SnPtSe₄ (space group P3̄m1) by rVV10 (remark: without LO-TO splitting) → top zone-centre optical mode 224 cm⁻¹
TaTi₂Co₈Ni (space group Pmm2) by MACE-MPA-0 (machine-learned potential) (remark: without LO-TO splitting) → top zone-centre optical mode 280 cm⁻¹
Nb₃Pt₂Al₇ (space group Fmmm) by PET-OMat-S (machine-learned potential) (remark: without LO-TO splitting) → top zone-centre optical mode 360 cm⁻¹
RuB2 (space group Pmmn), +0.8% biaxial strain in the (001) plane by MACE-MPA-0 (machine-learned potential) (remark: without LO-TO splitting) → top zone-centre optical mode 655 cm⁻¹